Simulation summary

A top Hf atom (originally bonded to 6 F) carrying 4 Cl (the surface has 4 F fewer) on (-111) surface of HfF4 (1.78 nm² surface cell) was studied in r²SCAN+rVV10 (remark: a state may be metastable), where its Bader charge on Hf equals 2.56 e, its total Bader charge on the ligands equals -2.45 e, its Δz(Hf), outward positive equals 0.38 Å, its minimum Hf-surface bond length equals 2.12 Å and its remaining back-bond count of the Hf atom to the surface equals 2.